DFT results

## VPt12Al3 [P4/mmm]
r²SCAN results
volume per atom: 14.7 Å³ per atom